ordered Ga0.5Al0.5As0.75Sb0.25 in Pm by LDA => formation energy from the elements -0.34 eV/atom